Crystal	Symmetry	Case	Theory	Result
hafnium titanium oxide HfTi3O8	C222, no. 21	+2.4% uniaxial deformation along [010]	GFN1-xTB (tight binding)	E_strained − E_unstrained 1.155 meV/atom; σ (uniaxial, tension positive) 1.444 GPa
hafnium zirconium oxide HfZrO4	Pmmn, no. 59	+6.75% [100]/[001] shear strain	PBEsol	E_strained − E_unstrained 4.452 meV/atom; shear stress 1.795 GPa
Sn5GeSi10	P2, no. 3	+2% equibiaxial strain in (100)	LDA	E_strained − E_unstrained 7.064 meV/atom; mean in-plane normal stress in the tension-positive convention 2.295 GPa
zinc telluride ZnTe	P63mc, no. 186	+0.75% uniaxial deformation along [11-20]	Stillinger-Weber (force field)	E_strained − E_unstrained 0.277 meV/atom; σ (uniaxial, tension positive) 0.428 GPa
Ge3Si	P-4m2	+1.5% uniaxial strain along [100], other dimensions held	PET-OMat-S (machine-learned potential)	E_strained − E_unstrained 2.048 meV/atom; σ (uniaxial, tension positive) 1.893 GPa
cubic WO3	-	+0.8% equibiaxial strain in (110)	PET-OMat-S (machine-learned potential)	E_strained − E_unstrained 2.546 meV/atom; mean in-plane normal stress in the tension-positive convention 3.925 GPa
zincblende SnC	-	-1.6% uniaxial deformation along [110]	PBEsol	E_strained − E_unstrained 3.122 meV/atom
Pb2STe	R-3m, no. 166	+1% equibiaxial strain in (11-20)	PBEsol	E_strained − E_unstrained 1.672 meV/atom; mean in-plane normal stress in the tension-positive convention 0.922 GPa
hexagonal diamond Si	P63/mmc, no. 194	+4.5% equibiaxial strain in (0001)	optB86b-vdW	E_strained − E_unstrained 52.48 meV/atom; mean in-plane normal stress in the tension-positive convention 8.514 GPa
SnSiC2	P63mc, no. 186	-2.4% equibiaxial strain in (0001)	PBE+D3(BJ)	E_strained − E_unstrained 19.95 meV/atom; mean in-plane normal stress in the tension-positive convention -10.57 GPa
indium gallium nitride InGa5N6	Cm, no. 8	+2% uniaxial deformation along [001]	GFN1-xTB (tight binding)	E_strained − E_unstrained 2.683 meV/atom; σ (uniaxial, tension positive) 3.161 GPa
In3GaP3As	R3m	+2% biaxial strain in the (0001) plane	GFN1-xTB (tight binding)	E_strained − E_unstrained 7.120 meV/atom; mean in-plane normal stress in the tension-positive convention 2.168 GPa
Ga2SeS	P-6m2, no. 187	-1% equibiaxial strain in (0001)	PBE+D3(BJ)	E_strained − E_unstrained 2.017 meV/atom; mean in-plane normal stress in the tension-positive convention -1.277 GPa
Mn-Fe compound MnFe2	P-3m1, no. 164	-1.5% equibiaxial strain in (0001)	MEAM (force field)	E_strained − E_unstrained 5.058 meV/atom; mean in-plane normal stress in the tension-positive convention -4.629 GPa
mercury zinc sulfide HgZnS2	P3m1, no. 156	-2.4% equibiaxial strain in (0001)	Stillinger-Weber (force field)	E_strained − E_unstrained 10.45 meV/atom; mean in-plane normal stress in the tension-positive convention -2.978 GPa
W2SSe3	-	freestanding sheet, both in-plane lattice constants changed by +0.5%	PBE	E_strained − E_unstrained 0.623 meV/atom; average in-plane stress (tensile positive) 0.738 N/m
BiSb3S3Te3	R3m	-3% uniaxial strain along [100]	PBE+D3(BJ)	E_strained − E_unstrained 4.388 meV/atom; σ (uniaxial, tension positive) -1.689 GPa
CsSnBr2I	Amm2, no. 38	+2% uniaxial deformation along [001]	PBE+D3(BJ)	E_strained − E_unstrained 1.248 meV/atom; σ (uniaxial, tension positive) 0.465 GPa
HfSiO4	F-43m, no. 216	(001)-plane biaxial strain: -2.25%, cell clamped out of plane	PBEsol	E_strained − E_unstrained 17.15 meV/atom; mean in-plane normal stress in the tension-positive convention -5.562 GPa
HfTiO4	I-4m2	-1% biaxial strain in the (001) plane	LDA+U	E_strained − E_unstrained 2.303 meV/atom; mean in-plane normal stress in the tension-positive convention -2.964 GPa
BeZnSeTe	Pmm2	+3.6% biaxial strain in the (100) plane, other dimensions held	PET-MAD-S 1.6+D3(BJ) (machine-learned potential)	E_strained − E_unstrained 10.60 meV/atom; mean in-plane normal stress in the tension-positive convention 1.900 GPa
fluorite CdF2	-	-1% equibiaxial strain in (111)	PBE	E_strained − E_unstrained 0.850 meV/atom; mean in-plane normal stress in the tension-positive convention -0.849 GPa
vanadium ruthenium niobium oxide VRuNb2O8	Immm, no. 71	-1% equibiaxial strain in (001)	MACE-MPA-0 (machine-learned potential)	E_strained − E_unstrained 3.526 meV/atom; mean in-plane normal stress in the tension-positive convention -4.988 GPa
21R-SiC	R3m	+1.6% biaxial strain in the (0001) plane	Tersoff (force field)	E_strained − E_unstrained 9.497 meV/atom; mean in-plane normal stress in the tension-positive convention 8.909 GPa
PtGe3Se3Te	P4/mmm	-2% uniaxial strain along [110]	r2SCAN	E_strained − E_unstrained 2.196 meV/atom; σ (uniaxial, tension positive) -1.568 GPa
TiAl2	Cmmm	+1.5% uniaxial strain along [001]	PET-OMat-S (machine-learned potential)	E_strained − E_unstrained 1.615 meV/atom; σ (uniaxial, tension positive) 2.150 GPa
InAlPSb	R3m, no. 160	(0001)-plane biaxial strain: +2%, cell clamped out of plane	r2SCAN	E_strained − E_unstrained 9.733 meV/atom; mean in-plane normal stress in the tension-positive convention 2.721 GPa
barium strontium zirconium oxide BaSrZr2O6	Pmm2, no. 25	-1% uniaxial deformation along [010]	PBEsol	E_strained − E_unstrained 1.330 meV/atom; σ (uniaxial, tension positive) -2.738 GPa
GeSi5N8	Pm, no. 6	(100)-plane biaxial strain: -3.6%, cell clamped out of plane	PET-MAD-S 1.6 (machine-learned potential)	E_strained − E_unstrained 52.56 meV/atom; mean in-plane normal stress in the tension-positive convention -23.56 GPa
Fe-Co compound FeCo3	P4/mmm, no. 123	+1% equibiaxial strain in (100)	MEAM (force field)	E_strained − E_unstrained 2.969 meV/atom; mean in-plane normal stress in the tension-positive convention 3.892 GPa
niobium titanium oxide NbTi3O8	C2/m, no. 12	+1.2% equibiaxial strain in (001)	PET-OMat-S (machine-learned potential)	E_strained − E_unstrained 2.680 meV/atom; mean in-plane normal stress in the tension-positive convention 3.268 GPa
tin silicide SnSi3	P3m1, no. 156	+0.8% equibiaxial strain in (0001)	PET-OMAD-S (machine-learned potential)	E_strained − E_unstrained 1.345 meV/atom; mean in-plane normal stress in the tension-positive convention 1.160 GPa